Simulation summary

r2SCAN+rVV10 predicts that a Si atom (bonded to 2 H and 2 N, and to Si and 2 Ti of the surface) of intact adsorbed SiH2(NHtBu)2 on bare, unpassivated (001) surface of the C54 polymorph of TiSi₂ (θ = 0.64 nm⁻²) (remark: the thin slab distorts; the surface is metastable, as it has a lower form; at best metastable, as a reacted form is lower) has a minimum Si–H bond length of 1.65 Å, a d_max(Si–H) of 1.66 Å, a minimum Si–N bond length of 1.74 Å, a d_max(Si–N) of 1.84 Å, a Si–Si bond distance to the substrate surface of 2.39 Å and a shortest Si–Ti bond length to the surface of 2.87 Å.